Simulation summary

| crystal | symmetry | system | theory | energy of formation [eV per atom] |
|---|---|---|---|---|
| ZrMo2O8 | P-3m1 | - | r²SCAN+rVV10 | -2.53 |
| cubic Ga | Fm-3m, No. 225 | spin polarization neglected | r²SCAN | 0.14 |
| trigonal Li3BO | P-3m1, No. 164 | - | r²SCAN | -1.25 |
| cubic Fe4Co3Ni | Im-3m, No. 229 | - | r²SCAN | -0.15 |
| orthorhombic Ba6Sr4Mg2Ga2OsTa2W3O30 | Immm, No. 71 | - | r²SCAN+U | -2.91 |
| triclinic Cu3Ta2O8 | P-1, No. 2 | - | r²SCAN | -1.98 |
| TlScSe2 | P63/mmc | - | r²SCAN+rVV10 | -1.46 |
| tetragonal SiSe4 | I-42d, No. 122 | - | r²SCAN+rVV10 | -0.19 |
| tetragonal La3Sb2Te3 | I4/mmm, No. 139 | - | r²SCAN+rVV10 | -1.60 |
| cubic YIrH6 | F-43m, No. 216 | - | r²SCAN | -0.59 |
| GeV2O6 | P-1 | - | r²SCAN+U | -2.22 |
| monoclinic CsGa3S5 | P21/c, No. 14 | - | r²SCAN+rVV10 | -1.05 |
| orthorhombic Li5Zn2Ni3In5O15 | Imm2, No. 44 | - | r²SCAN | -1.72 |
| hexagonal Hg3TaW2S6 | P-62m, No. 189 | - | r²SCAN+rVV10 | -0.76 |
| cubic GaVO4 | F-43m, No. 216 | - | r²SCAN | -2.29 |
| tetragonal Pt2B | P42/mnm, No. 136 | - | HSE06 | -0.29 |